Computed values

| Compound | Space group | System | Method | Surface energy per unit area [J m-2] |
|---|---|---|---|---|
| Ca2N | R-3m | (11-20) slab, 7.1 Å thick layer | GGA-PBEsol | 0.84 |
| β-Ge3N4 | - | (0001) slab, 6.2 Å thick layer | r²SCAN | 2.19 |